First-principles data

According to r²SCAN, monoclinic Pb1 S1 Se1 Sn1 (P2/m) has a minimum first-shell distance around Sn of 2.965 angstrom and a first-shell Sn bond distance (max.) of 2.969 angstrom. According to r²SCAN, monoclinic ordered Sn0.25Si0.125Ge0.625 (Cm) has a minimum first-shell distance around Sn of 2.612 angstrom and a first-shell Sn bond distance (max.) of 2.661 angstrom. At the r²SCAN level, Sn2Si3C3 (Pm) shows a minimum first-shell distance around Sn of 2.337 angstrom and a first-shell Sn bond distance (max.) of 3.346 angstrom. According to r2SCAN+rVV10, monoclinic S4 Se1 Sn1 (P2/m) has a minimum first-shell distance around Sn of 2.561 angstrom and a first-shell Sn bond distance (max.) of 2.565 angstrom. According to rVV10, monoclinic Ge1 Pb1 Se8 Sn2 (P2/m) has a minimum first-shell distance around Sn of 2.778 angstrom and a first-shell Sn bond distance (max.) of 2.869 angstrom. At the HSE06 level, monoclinic tin tantalum niobium oxide (SnTaNbO6) (Cm) (ε_biax = +1% in the (001) plane, all other strains zero) (remark: doubtful: a control may not isolate what it is meant to, or may not be quite as described) shows a minimum first-shell distance around Sn of 2.158 angstrom. According to r²SCAN, monoclinic O2 S1 Se1 Sn1 Sr2 (Cm) has a minimum first-shell distance around Sn of 1.983 angstrom and a first-shell Sn bond distance (max.) of 1.985 angstrom. According to rVV10, SnPb3F4Br4 (Cm) has a minimum first-shell distance around Sn of 2.216 angstrom and a first-shell Sn bond distance (max.) of 2.341 angstrom. According to r²SCAN, monoclinic ordered Sn0.5Si0.125Ge0.375 (Cm) has a minimum first-shell distance around Sn of 2.613 angstrom and a first-shell Sn bond distance (max.) of 2.847 angstrom. At the HSE06 level, monoclinic hafnium tin platinum sulfide (HfSn2PtS8) (C2/m) shows a minimum first-shell distance around Sn of 2.550 angstrom and a first-shell Sn bond distance (max.) of 2.585 angstrom.